Simulation summary

- SeSn2Te (No. 31): DFT (LDA) formation energy from the elements -0.35 eV per atom
- CdPb2SnTe4 (No. 74), Imma ordering, 62% unlike pairs: DFT (LDA) (remark: doubtful: it includes the strain energy of another functional's geometry) formation energy from the elements -0.29 eV per atom
- Fe6GaIn (No. 123): DFT (PBEsol) formation energy from the elements 0.02 eV per atom
- Cd2HgPbSe4 (No. 40): DFT (PBEsol) formation energy from the elements -0.37 eV per atom
- C4Hf5O (No. 166): DFT (r2SCAN) formation energy from the elements -1.46 eV per atom
- Mo2N2RuSi (No. 99): AM05 (remark: doubtful: it includes the strain energy of another functional's geometry) formation energy from the elements -0.29 eV per atom
- BeCu3Te4 (No. 215): DFT (r2SCAN) formation energy from the elements -0.14 eV per atom
- ZnY2Pd3 (P4/mmm): hybrid DFT (HSE06) formation energy from the elements -0.88 eV per atom
- GaN4ScY2 (No. 25): PET-OMat-S (machine-learned potential) formation energy from the elements -1.30 eV per atom
- Nb2Pd3S8 (No. 164): DFT (LDA) (remark: doubtful: it includes the strain energy of another functional's geometry) formation energy from the elements -0.67 eV per atom
- AlCo8Nb2Ta (No. 160): DFT (PBEsol) formation energy from the elements -0.25 eV per atom
- Ca3Hf2Se7 (No. 139): hybrid DFT (HSE06) formation energy from the elements -1.57 eV per atom
- Zr8Pt (I4/mmm): PET-MAD-S 1.6 (machine-learned potential) formation energy from the elements -0.20 eV per atom
- AgCo7 (No. 187): BEEF-vdW (remark: doubtful: it includes the strain energy of another functional's geometry) formation energy from the elements 0.21 eV per atom
- PdTi (No. 129): DFT (r2SCAN) formation energy from the elements -0.54 eV per atom
- CoPtY2 (No. 123): DFT (r2SCAN) formation energy from the elements -0.74 eV per atom
- Cu2CoO3 (Pmmn): DFT (PBEsol) (remark: doubtful: two programs disagree under PBEsol) formation energy from the elements -0.60 eV per atom
- In2AlP2Sb (P-3m1): DFT (r2SCAN) formation energy from the elements -0.13 eV per atom
- Ag2BeS4Si (No. 5), C2 ordering: DFT (PBEsol) formation energy from the elements -0.48 eV per atom
- Cl6Cs2FeLi (No. 225): DFT (LDA) (remark: not the ground state; doubtful: it includes the strain energy of another functional's geometry) formation energy from the elements -1.67 eV per atom
- Sc4Se5Te (No. 5): DFT (PBEsol) formation energy from the elements -1.57 eV per atom
- AuIn3Sc2 (No. 156): DFT (r2SCAN) formation energy from the elements -0.59 eV per atom
- Ti5TaSb2 (P-4m2): MACE-MPA-0 (machine-learned potential) formation energy from the elements -0.37 eV per atom
- BiN3W (No. 161): PET-OMat-S (machine-learned potential) formation energy from the elements 0.07 eV per atom